crystal & space group & method & inverse screening radius [Å⁻¹] \\
\hline
Tm7P3S6 & P-31m & a fit to the RPA's screening (on r2SCAN's bands) & 1.26 \\